In the lab, NbB (B_f, Cmcm) shows a band gap of 0 eV (a metal, no gap).
Q: What does r2SCAN give for NbB (niobium monoboride) (space group I41/amd)?
A: The computed energy gap is 0.00 eV.